Calculated properties

| Crystal | System | Functional | Remark | E(adsorbed products) − E(separated reactants) [eV] |
|---|---|---|---|---|
| amorphous HfO2 surface with an OH density of 6.7 nm⁻² | reaction MoCl5 → MoCl4* + Cl* at a full inhibitor layer of bis(dimethylamino)dimethylsilane (bound by SiMe2(NMe2)2 + H* → SiC4H12N* + C2H7N; 1.7 per nm²), less one molecule per cell,, in-plane cell area 1.19 nm² | rev-vdW-DF2//r2SCAN+rVV10 | not checked against measurements; in the adsorbed product the ligand only bridges to the surface; one patch of a glass that a learned potential made | -1.80 |